[r2SCAN+rVV10] TiSiTe6 [No. 12]: B/G ratio = 1.61, longitudinal wave speed cL = 2.79 km/s, transverse acoustic velocity = 1.63 km/s, Debye sound velocity vD = 1.80 km/s, T_Debye = 174 K, minimum lattice thermal conductivity κ_min = 0.35 W/mK
[r2SCAN+U] perovskite SmCrO3: B/G ratio = 1.98, longitudinal wave speed cL = 6.77 km/s, transverse acoustic velocity = 3.72 km/s, Debye sound velocity vD = 4.15 km/s, T_Debye = 550 K, minimum lattice thermal conductivity κ_min = 1.6 W/mK
[r2SCAN] Y3Ru2Rh [No. 123] (remark: metallic, and in good metals electrons carry most of the heat): B/G ratio = 2.41, longitudinal wave speed cL = 4.79 km/s, transverse acoustic velocity = 2.47 km/s, Debye sound velocity vD = 2.77 km/s, T_Debye = 306 K, minimum lattice thermal conductivity κ_min = 0.74 W/mK
[r2SCAN] NiMnTe3 [No. 148] (remark: metallic, and in good metals electrons carry most of the heat): B/G ratio = 2.49, longitudinal wave speed cL = 3.36 km/s, transverse acoustic velocity = 1.72 km/s, Debye sound velocity vD = 1.93 km/s, T_Debye = 199 K, minimum lattice thermal conductivity κ_min = 0.46 W/mK
[r2SCAN] triclinic KGdMo2O8: B/G ratio = 1.86, longitudinal wave speed cL = 4.23 km/s, transverse acoustic velocity = 2.37 km/s, Debye sound velocity vD = 2.63 km/s, T_Debye = 322 K, minimum lattice thermal conductivity κ_min = 0.84 W/mK
[r2SCAN] CuGa2 [No. 140] (remark: metallic, and in good metals electrons carry most of the heat): B/G ratio = 2.96, longitudinal wave speed cL = 4.36 km/s, transverse acoustic velocity = 2.11 km/s, Debye sound velocity vD = 2.37 km/s, T_Debye = 286 K, minimum lattice thermal conductivity κ_min = 0.79 W/mK
[r2SCAN+rVV10] C3H4N4 [No. 2]: B/G ratio = 2.06, longitudinal wave speed cL = 4.24 km/s, transverse acoustic velocity = 2.30 km/s, Debye sound velocity vD = 2.57 km/s, T_Debye = 367 K, minimum lattice thermal conductivity κ_min = 1.1 W/mK
[r2SCAN] Ni3AuSn6 [No. 166] (remark: metallic, and in good metals electrons carry most of the heat): B/G ratio = 2.30, longitudinal wave speed cL = 4.10 km/s, transverse acoustic velocity = 2.15 km/s, Debye sound velocity vD = 2.40 km/s, T_Debye = 264 K, minimum lattice thermal conductivity κ_min = 0.64 W/mK
[r2SCAN+rVV10] diaboleite (Pb2Cu(OH)4Cl2): B/G ratio = 2.29, longitudinal wave speed cL = 3.43 km/s, transverse acoustic velocity = 1.80 km/s, Debye sound velocity vD = 2.01 km/s, T_Debye = 247 K, minimum lattice thermal conductivity κ_min = 0.66 W/mK
[r2SCAN] CaMgAg4In2 [No. 166] (remark: metallic, and in good metals electrons carry most of the heat): B/G ratio = 3.86, longitudinal wave speed cL = 3.37 km/s, transverse acoustic velocity = 1.48 km/s, Debye sound velocity vD = 1.67 km/s, T_Debye = 183 K, minimum lattice thermal conductivity κ_min = 0.47 W/mK
[r2SCAN] Sr2Cu4ZnGe3 [No. 115] (remark: metallic, and in good metals electrons carry most of the heat): B/G ratio = 2.03, longitudinal wave speed cL = 4.47 km/s, transverse acoustic velocity = 2.44 km/s, Debye sound velocity vD = 2.72 km/s, T_Debye = 307 K, minimum lattice thermal conductivity κ_min = 0.75 W/mK
[r2SCAN] cristobalite-type BPO4 [No. 82]: B/G ratio = 0.98, longitudinal wave speed cL = 7.40 km/s, transverse acoustic velocity = 4.87 km/s, Debye sound velocity vD = 5.33 km/s, T_Debye = 725 K, minimum lattice thermal conductivity κ_min = 2.0 W/mK
[r2SCAN] YCoIrGe2 [I-4m2] (remark: metallic, and in good metals electrons carry most of the heat): B/G ratio = 1.85, longitudinal wave speed cL = 4.94 km/s, transverse acoustic velocity = 2.77 km/s, Debye sound velocity vD = 3.08 km/s, T_Debye = 359 K, minimum lattice thermal conductivity κ_min = 0.89 W/mK
[r2SCAN] Zn(AsF6)F [No. 74]: B/G ratio = 1.32, longitudinal wave speed cL = 3.21 km/s, transverse acoustic velocity = 1.97 km/s, Debye sound velocity vD = 2.18 km/s, T_Debye = 268 K, minimum lattice thermal conductivity κ_min = 0.68 W/mK
[r2SCAN+rVV10] C5H4CaN2O5 [No. 14]: B/G ratio = 2.28, longitudinal wave speed cL = 5.81 km/s, transverse acoustic velocity = 3.06 km/s, Debye sound velocity vD = 3.42 km/s, T_Debye = 481 K, minimum lattice thermal conductivity κ_min = 1.5 W/mK
[r2SCAN+U] Mn4O3F5 [No. 44]: B/G ratio = 2.88, longitudinal wave speed cL = 6.47 km/s, transverse acoustic velocity = 3.15 km/s, Debye sound velocity vD = 3.54 km/s, T_Debye = 467 K, minimum lattice thermal conductivity κ_min = 1.4 W/mK